Within r2SCAN+rVV10, I-covered Pt(111) at a coverage of 11.2 I atoms/nm², starting from the clean surface (cell area 0.80 nm²) (remark: a rebuilt layer, which a real surface needn't reach; from a provisional projection; r2SCAN+rVV10's magnetism here may be an artefact) is found to have an average I-Pt ICOHP for added I bonded to 2 Pt (at least one of them more than 0.6 Å above the I) of -2.16 eV and a mean I–Pt bond index ICOBI for added I located more than 0.6 Å below the topmost of its 2 bonded Pt of 0.39.